DFT results

Ra3Fe2O6 [I4/mmm] by HSE06 => max. abs. magnetic moment per Fe atom (within atomic spheres) 3.77 μB, max. abs. magnetic moment per O atom (within atomic spheres) 0.22 μB